Q: What does TASK give for palladium substituting for lithium in antifluorite Li2O (1 in 32)?
A: The total spin moment per cell is 1.001 μ_B and the largest local spin magnetic moment μ_spin is 0.640 μ_B.

Q: What does PET-OMat-S (machine-learned potential) give for a neutral vacancy on the rhodium sublattice in a sheet of BiRhBr6 (32-atom cell, from the pure elements)?
A: The formation energy is 3.2 eV.

Q: What does PET-OMAD-S (machine-learned potential) give for Pd3B (P6_322)?
A: The single-crystal elastic constant C44 is 61.12 GPa, the Poisson's ratio (Hill) is 0.376, the polycrystalline P-wave velocity is 4.998 km/s, the speed of sound (shear waves, polycrystal) is 2.230 km/s and the θ_D from the mean sound velocity is 318.8 K.

Task: estimate the HSE06 hybrid DFT result for a (110) film of IrCo2Al (about 7 Å thick).
Answer: theoretical E_g 0.0 eV

Task: estimate the DFT (PBEsol) result for MgIn8 (I4/mmm).
Answer: incompressibility 44 GPa

Q: What does HSE06 hybrid DFT give for tin substituting for gallium in MnGaGe (P4/nmm) (1 in 8) (remark: doubtful)?
A: The total spin moment per cell is 30.96 μ_B.

Task: estimate the DFT (PBEsol) result for PdNi2B (Cmcm).
Answer: incompressibility 237 GPa

Q: What does LAK give for Fe3AlN4 (R3m) (remark: doubtful)?
A: The largest local spin magnetic moment μ_spin is 3.358 μ_B.

Task: estimate the r²SCAN+D3(BJ)-ATM+SOC result for YAuSi (P6_3/mmc).
Answer: density of states N(E) averaged over approximately E_F ± 0.4 eV 0.391 states/eV per atom

Task: estimate the PET-OMAD-S (machine-learned potential) result for CdHg2Zn2Te5 (I-4m2).
Answer: incompressibility 43 GPa

Task: estimate the optB88-vdW result for Cl substituting for S (site 2 of 5) in a sheet of ZrSn4S10 (1 in 20) (remark: doubtful: it includes the strain energy of another functional's geometry).
Answer: substitution energy -0.9 eV

Q: What does HSE12s give for the (100) surface of Ag7Cu2 (C2/m) (4.3 Å film) (remark: doubtful: it includes the strain energy of another functional's geometry)?
A: The surface energy per unit area is 0.9 J/m2.

Task: estimate the TM result for SrAu2AgAl2 (P-3m1).
Answer: theoretical E_g 0.0 eV

Task: estimate the PET-OMAD-S (machine-learned potential) result for NbTi2C3(10-10) (P-3m1) (10.7 Å film).
Answer: surface energy per unit area 3.9 J/m2

Q: What does vdW-DF-C09 give for V8Au (I4/mmm)?
A: The density of states N(E) averaged over approximately E_F ± 0.2 eV is 1.015 states/eV per atom.

Task: estimate the HSE06 hybrid DFT result for U3Si(101) (I4/mcm) (7.3 Å film).
Answer: WF 3.4 eV

Task: estimate the HSE06 hybrid DFT result for gold substituting for copper (site 1 of 4) in Cu10Sn3 (P6_3/m) (1 in 20).
Answer: density of states N(E) averaged over approximately E_F ± 0.4 eV 0.180 states/eV per atom

Task: estimate the DFT-LDA result for a neutral copper-on-aluminum antisite in Cu7Al (Fm-3m) (32-atom cell, Cu-rich) (remark: doubtful: it includes the strain energy of another functional's geometry).
Answer: formation energy 0.2 eV

Task: estimate the rev-vdW-DF2 result for SrAg2GaSi(100) (I4mm) (8.9 Å film).
Answer: WF 3.8 eV

Q: What does r²SCAN+D3(BJ) give for AuZn5(010) (P2_1/m) (16.0 Å film)?
A: The surface energy per unit area is 1.4 J/m2.

Task: estimate the r2SCAN meta-GGA result for Mn substituting for Fe in Cs4KLiFe2F12 (R-3m) (1 in 4).
Answer: cell length a 6.353 Å, cell parameter along the c axis 30.84 Å, ⟨d_NN⟩ (dopant site, 6-fold coordination) 1.944 Å and change in average atomic volume 0.038 %

Q: What does DD-r²SCANH give for Pb3O4 (P4_2/mbc)?
A: The theoretical largest gap near E_F is 2.614 eV and the theoretical highest occupied to lowest unoccupied eigenvalue gap is 2.614 eV.
In experiments on it, the band gap is 2.25 eV (red lead).

Task: estimate the GAM result for Zr6Ti12O(11-20) (R-3m) (9.0 Å film) (remark: doubtful: it includes the strain energy of another functional's geometry).
Answer: surface energy per unit area 2.2 J/m2

Q: What does DFT (PBEsol) give for neutral interstitial gallium in Sc2GaAl5N8 (Cm) (32-atom cell, from the pure elements)?
A: The formation energy is 7.3 eV.

Task: estimate the DFT-LDA result for silver substituting for zinc in RbNaZnS2 (C2/c) (1 in 6) (remark: doubtful: it includes the strain energy of another functional's geometry).
Answer: substitution energy 2.2 eV

Q: What does HSE06 hybrid DFT give for Sc5CuZn4(110) (P4/mmm) (9.3 Å film)?
A: The WF is 3.8 eV.

Q: What does EV93 give for gold substituting for magnesium (5-fold site) in Mg3BN3 (P4/mmm) (1 in 24) (remark: doubtful)?
A: The total spin moment per cell is 0.304 μ_B and the largest local spin magnetic moment μ_spin is 0.075 μ_B.

Task: estimate the r2SCAN meta-GGA result for sodium substituting for tin in Ruddlesden-Popper Ba2SnO4 (1 in 5).
Answer: total spin moment per cell 3 μ_B

Task: estimate the DFT (PBEsol) result for a neutral vacancy on the hafnium sublattice (14-fold site) in Hf5Zn3 (P4/mmm) (32-atom cell).
Answer: density of states N(E) averaged over approximately E_F ± 0.4 eV 0.738 states/eV per atom

Task: estimate the r²SCAN+D3(BJ)-ATM result for SrZn(001) (Pnma) (15.5 Å film).
Answer: WF 2.7 eV

Task: estimate the HSE06 hybrid DFT result for NbMoN(101) (P4/nmm) (11.4 Å film).
Answer: density of states N(E) averaged over approximately E_F ± 0.2 eV 0.367 states/eV per atom

Q: What does PET-MAD-S 1.6 (machine-learned potential) give for W3Mo2(0001) (R-3m) (9.1 Å film)?
A: The surface energy per unit area is 3.7 J/m2.